Calculated properties

crystal	symmetry	method	result	lab value
chromium oxyhydroxide	R3m	spin-polarised G₀W₀@HSE06	energy of the lowest unoccupied d state relative to the CBM (G0W0 on HSE06) 0.00 eV	-
KCsTeI4	P-1	DFT-r2SCAN	cell volume per atom 51 Å^3/atom	-
β-vanadyl phosphate	-	r2SCAN+U	ΔHf -2.4 eV atom⁻¹	VO(PO4) (phase not stated): formation enthalpy = -2.4556 eV/atom (298 K)
IrNiY	Imma	DFT-r2SCAN	modulus of rigidity (G) 65 GPa; Young's modulus E 172 GPa	-
MoTaCaO6	P2_1	r2SCAN+U	ΔHf -2.8 eV atom⁻¹	-
Tc3Mo2N3	P-6m2	DFT-r2SCAN	modulus of rigidity (G) 176 GPa; Young's modulus E 455 GPa	-
V2Sr7H2O9	Immm	DFT-r2SCAN	max. atomic moment 1.25 μ_B; μ0M 0.00 T; energy of the lowest non-ferromagnetic order relative to the ferromagnetic state -111 meV per magnetic atom	-
ScFeF6	R-3	DFT-r2SCAN	bulk modulus K 16 GPa	-
CrLaS3	Cmcm	DFT-r2SCAN	ρ_calc 4.74 g/cm³; atomization energy per atom 5.02 eV atom⁻¹	CrLaS3 (monoclinic, P21/c): density = 4.22 g/cm³ (single crystal, X-ray density)
NbNS	Pmmn	r2SCAN+rVV10	cell volume per atom 17 Å^3/atom	-
ordered Hf0.75Zr0.25N	Pm-3m	DFT-r2SCAN	magnetization M 0.0 μ_B/atom	-
Ga3CrSc2	P6_3/mmc	DFT-r2SCAN	cell volume per atom 17 Å^3/atom	-
BiLuO4	P-1	DFT-r2SCAN	bulk modulus K 112 GPa	-
palladium diphosphide	C2/c	DFT-HSE06	theoretical minimum direct energy gap 1.39 eV	-
Ru4YB4	P4_2/nmc	DFT-r2SCAN	magnetization M 0.0 μ_B/atom	-
D03 CoFe3	Fm-3m	DFT-PBE	ΔHf 0.0 eV atom⁻¹	-
NiBeO3	P6_3/m	DFT-r2SCAN	magnetization M 0.0 μ_B/atom	-
nickel sesquioxide	R-3	DFT-r2SCAN	ΔHf -1.1 eV atom⁻¹	Ni2O3 (phase not stated): formation enthalpy = -489.5 kJ/mol
Sr2SiS4	P21	DFT-r2SCAN	ΔHf -1.8 eV atom⁻¹	-
Rh4NaAs3	P4/mmm	DFT-r2SCAN	bulk modulus K 121 GPa	-
KTa2O4F3	I4/mmm	r2SCAN+rVV10	ρ_calc 6.85 g/cm³; energy relative to competing phases 83 meV atom⁻¹; atomization energy per atom 6.38 eV atom⁻¹	-
Eu2Li2H5F	P4/mmm	DFT-r2SCAN	bulk modulus K 54 GPa	-
Nb3Zr2Si4	P4_12_12	DFT-r2SCAN	magnetization M 0.0 μ_B/atom	-
Pt3Sb	Pm-3m	DFT-r2SCAN	ΔHf -0.1 eV atom⁻¹	-
VCo3	Fm-3m	DFT-r2SCAN	max. atomic moment 2.02 μ_B; μ0M 1.30 T; absolute spin polarisation at the Fermi level 48 %; energy of the lowest non-ferromagnetic order relative to the ferromagnetic state 28 meV per magnetic atom	-
ScLiGe2O6	R-3	DFT-r2SCAN	ρ_calc 4.82 g/cm³; atomization energy per atom 5.39 eV atom⁻¹	-
CoNa2I4	I-42m	DFT-r2SCAN	magnetization M 0.4 μ_B/atom	-
CdCeF6	Pmn2_1	DFT-r2SCAN	cell volume per atom 13 Å^3/atom	-
FeSiP2O8	C2/m	r2SCAN+U	max. atomic moment 3.40 μ_B; μ0M 0.00 T; energy of the lowest non-ferromagnetic order relative to the ferromagnetic state 0.0 meV per magnetic atom	-
RhAsO4	I41md	r2SCAN+rVV10	cell volume per atom 10 Å^3/atom	-
RbNaCu2O4	P21/m	r2SCAN+rVV10	ρ_calc 3.92 g/cm³; energy relative to competing phases 49 meV atom⁻¹; atomization energy per atom 3.83 eV atom⁻¹	-
V2CaO4S	P-1	DFT-r2SCAN	ρ_calc 3.63 g/cm³; atomization energy per atom 5.76 eV atom⁻¹	-